DFT results

ωB97M-V//ωB97X-D3(BJ) predicts that the ScH + H channel of gas-phase ScH2 dissociation (remark: not checked against measurements; a ground state's spin is unsure; spin-contaminated) has a 0 K bond dissociation energy of 2.74 eV. B2GP-PLYP-D3(BJ)//ωB97X-D3(BJ) gives the gas-phase dissociation HfCl2(OtBu) → HfCl2 + OtBu (remark: not checked against measurements; spin-contaminated) a 0 K bond dissociation energy of 5.56 eV. B2GP-PLYP-D3(BJ)//ωB97X-D3(BJ) gives the gas-phase dissociation SiH3(OiPr) → SiH3 + OiPr (remark: not checked against measurements) a 0 K bond dissociation energy of 4.77 eV. B2GP-PLYP-D3(BJ)//ωB97X-D3(BJ) gives the gas-phase dissociation TeH(vinyl) → Te(vinyl) + H (remark: not checked against measurements) a 0 K bond dissociation energy of 2.58 eV. B2GP-PLYP-D3(BJ)//ωB97X-D3(BJ) gives cleavage of the P(SiH3)2–SiH3 bond in gas-phase P(SiH3)3 (remark: not checked against measurements) a 0 K bond dissociation energy of 3.13 eV. PBE0-D3(BJ)//ωB97X-D3(BJ) gives the gas-phase dissociation Mo(NtBu)2(OH) → Mo(NtBu)(OH) + NtBu (remark: not checked against measurements) a 0 K bond dissociation energy of 4.30 eV. CCSD(T)//ωB97X-D3(BJ) gives the gas-phase dissociation BH(OtBu) → B(OtBu) + H (remark: not checked against measurements) a 0 K bond dissociation energy of 2.24 eV. ωB97M-V//ωB97X-D3(BJ) gives the CH3CHI + H channel of gas-phase C2H5I dissociation (parent molecule: iodoethane) (remark: not checked against measurements) a 0 K bond dissociation energy of 4.17 eV. ωB97M-V//ωB97X-D3(BJ) gives the gas-phase dissociation GeF(OH)3 → GeF(OH)2 + OH (remark: not checked against measurements) a 0 K bond dissociation energy of 4.39 eV. B2GP-PLYP-D3(BJ)//ωB97X-D3(BJ) predicts that the gas-phase dissociation Ta(NtBu)(NH2)2 → Ta(NH2)2 + NtBu (remark: not checked against measurements) has a 0 K bond dissociation energy of 6.27 eV. CCSD(T)//ωB97X-D3(BJ) predicts that the gas-phase dissociation Nb(NtBu)H3 → Nb(NtBu)H2 + H (remark: not checked against measurements; some of this molecule's thresholds have a large triples correction) has a 0 K bond dissociation energy of 3.08 eV. B2GP-PLYP-D3(BJ)//ωB97X-D3(BJ) predicts that cleavage of the FeI(CO)3–CO bond in gas-phase FeI(CO)4 (remark: not checked against measurements; a ground state's spin is unsure) has a 0 K bond dissociation energy of 1.40 eV. ωB97M-V//ωB97X-D3(BJ) gives the gas-phase dissociation Cu(acac)(NH3) → Cu(acac) + NH3 (acac: acetylacetonato) (remark: not checked against measurements) a 0 K bond dissociation energy of 1.15 eV. B2GP-PLYP-D3(BJ)//ωB97X-D3(BJ) gives the MoF2 + H channel of gas-phase MoHF2 dissociation (remark: not checked against measurements) a 0 K bond dissociation energy of 2.61 eV. r2SCAN-D4//ωB97X-D3(BJ) gives the gas-phase dissociation Mo(Me-amd) → Mo + Me-amd (Me-amd: N,N'-dimethylacetamidinato) (remark: not checked against measurements) a 0 K bond dissociation energy of 2.48 eV. r2SCAN-D4//ωB97X-D3(BJ) gives the OsCl3 + O channel of gas-phase OsOCl3 dissociation (remark: not checked against measurements) a 0 K bond dissociation energy of 5.44 eV. r2SCAN-D4//ωB97X-D3(BJ) predicts that the gas-phase dissociation Ti(vinyl)Cl3 → Ti(vinyl)Cl2 + Cl (remark: not checked against measurements) has a 0 K bond dissociation energy of 4.26 eV. PBE0-D3(BJ)//ωB97X-D3(BJ) gives the gas-phase dissociation ReO(NH2) → Re(NH2) + O (remark: not checked against measurements) a 0 K bond dissociation energy of 6.73 eV. B2GP-PLYP-D3(BJ)//ωB97X-D3(BJ) gives the CHClBr + H channel of gas-phase CH2ClBr dissociation (remark: not checked against measurements) a 0 K bond dissociation energy of 4.01 eV. r2SCAN-D4//ωB97X-D3(BJ) predicts that the RuI + O channel of gas-phase RuOI dissociation (remark: not checked against measurements; a ground state's spin is unsure) has a 0 K bond dissociation energy of 5.21 eV. B2GP-PLYP-D3(BJ)//ωB97X-D3(BJ) gives the ScCl2 + H channel of gas-phase ScHCl2 dissociation (remark: not checked against measurements) a 0 K bond dissociation energy of 3.04 eV. ωB97M-V//ωB97X-D3(BJ) predicts that the gas-phase dissociation SiCl(NHMe) → Si(NHMe) + Cl (remark: not checked against measurements) has a 0 K bond dissociation energy of 4.62 eV. r2SCAN-D4//ωB97X-D3(BJ) gives the ScCl2 + F channel of gas-phase ScFCl2 dissociation (remark: not checked against measurements) a 0 K bond dissociation energy of 6.84 eV. PBE0-D3(BJ)//ωB97X-D3(BJ) predicts that the gas-phase dissociation HfEt(NMe2)3 → Hf(NMe2)3 + C2H5 (remark: not checked against measurements) has a 0 K bond dissociation energy of 3.09 eV.